DFT results

rhombohedral MgSc<sub>2</sub>SnO<sub>6</sub> [R3] by GW (G0W0@HSE06) -> calculated band gap 6.44 eV
monoclinic SiGeN<sub>2</sub>O [P2<sub>1</sub>] by MS1 -> calculated band gap 4.41 eV
YPt2B2C [I4/mmm] by HSE06 -> calculated band gap 0.00 eV [experiment: band gap = 0 eV (LuNi2B2C type, a metal, no gap)]
orthorhombic Cd<sub>3</sub>Se<sub>2</sub>Te [Imm2] by PBEsol -> calculated band gap 0.39 eV